A slab cut parallel to the (110) plane of InFeTi₂ (thickness t ≈ 8 Å (ordered-cell indices), Ga substitution at the outermost In sites) was studied in DFT (LDA), where its vacuum work function equals 4.47 eV.
Within DFT-HSE06, the (110) surface of Al₂Au₇Mg [No. 139] (4.3 Å thick layer) is found to have a theoretical energy gap of 0.00 eV.
Within PET-OMat-S (machine-learned potential), FePt2Au [P4/mmm] is found to have a cell volume per atom of 15.4 Å^3/atom.
Within DFT-r2SCAN, a substitutional arsenic impurity at the copper site in delafossite CuScO₂ [No. 166] (on 1 of 7 sublattice sites) (remark: doubtful: differences from other cells or methods may come from unequal k-meshes, smearings or other settings) is found to have a largest atomic spin magnetic moment of 0.330 μB.
A neutral selenium vacancy defect in NiSeO₃ [No. 62] (periodic cell with 40 atoms) was studied in HSE12 (remark: not the ground state), where its theoretical width of the largest electronic gap close to E_F equals 2.026 eV, its theoretical HOMO-LUMO energy gap ΔE_HL equals 2.026 eV, its net spin magnetisation per cell equals 20 μB and its largest atomic spin magnetic moment equals 1.819 μB.
Within PET-OMat-S (machine-learned potential), the (100) surface of La₄CaN₄ [No. 87] (8.2 Å thick layer) is found to have a surface formation energy of 0.52 J/m^2.
Within Stillinger-Weber (force field), Zn₃Cd₂S₂Te₃ [No. 160] (remark: without LO-TO splitting) is found to have a highest optical phonon frequency at Γ of 416 cm^-1.
Within r2SCAN+D3(BJ)-ATM, NbW4Mo [C2/m] is found to have an electronic density of states near the Fermi level (within about 0.4 eV) of 0.417 states/eV per atom.
Al₆Zn₂Sr [No. 123] was studied in DFT-r2SCAN, where its cell parameter a equals 4.101 angstrom and its unit-cell edge length c equals 9.864 angstrom.
Within PBEsol+D3(BJ), the (100) surface of Al₆P₅Sb [No. 5] (11.8 Å thick layer) is found to have an electron affinity of 4.47 eV.
The (10-10) surface of Zr3Mn3Ge2Si [P-62m] (22.7 Å film) was studied in DFT-PBEsol, where its electronic density of states near the Fermi level (within about 0.2 eV) equals 0.917 states/eV per atom, its spin polarization near the Fermi level equals -20.47 % and its largest atomic spin magnetic moment equals 2.774 μB.
Within DFT-PBEsol, the (101̄0) surface of Mo₂W₃Nb₄ [No. 164] (3.9 Å thick layer) is found to have an electronic density of states near the Fermi level (within about 0.2 eV) of 1.085 states/eV per atom.